HSE run on CaMgO6Ti2 (space group Pmn21, no. 31) finished: average volume per atom = 10.5 Å³/atom
TM run on Br4CsI2KTa (space group I-4m2, no. 119) finished: average volume per atom = 34.9 Å³/atom
r2SCAN+D3(BJ) run on Mg4GaPb (space group P4/mmm) finished: average volume per atom = 23.9 Å³/atom
GGA-PBEsol run on Ni3Ti (space group P63/mmc, no. 194) finished: average volume per atom = 11.3 Å³/atom
r2SCAN+D3(BJ) run on Ag2Se3Si (space group Cm, no. 8) finished: average volume per atom = 24.1 Å³/atom
PET-OMAD-S (machine-learned potential) run on Al2CaMg2N4 (space group Cm, no. 8) finished: average volume per atom = 12.0 Å³/atom
r²SCAN run on Co2Cu7Pt3 (space group Cmmm, no. 65) finished: average volume per atom = 12.6 Å³/atom
HSE run on RbLi2BrCl2 (space group Immm) finished: average volume per atom = 24.8 Å³/atom
LDA run on CdPb5S6 (space group C2/m, no. 12) finished: average volume per atom = 24.4 Å³/atom
vdW-DF-cx run on BiLaO3 (space group R-3, no. 148) finished: average volume per atom = 17.0 Å³/atom
PET-MAD-S 1.6 (machine-learned potential) run on Au2Ba2Sn (space group C2/m, no. 12) finished: average volume per atom = 30.4 Å³/atom
PET-OMAD-S+D3(BJ) (machine-learned potential) run on HfSe4Te (space group P2/m, no. 10) finished: average volume per atom = 24.0 Å³/atom